{"formula": "ZnTlPO4", "sg": "No. 4", "xc": "r²SCAN", "energy of formation [eV per atom]": -2.00}